Calculated properties

With r2SCAN, we obtain for a dilute Br dopant in Hf3ZrC2 (R-3m) a heat of solution of Br on C's site of 1.23 eV, a heat of solution of Br on C's site at saturation of 3.73 eV and a change of volume by one atom of Br on C's site of 11.4 Å³.